First-principles data

r2SCAN meta-GGA run on Al₃AgMn₂ [P4/mmm, no. 123] (remark: doubtful) finished: mean atomic volume = 14.3 Å3/atom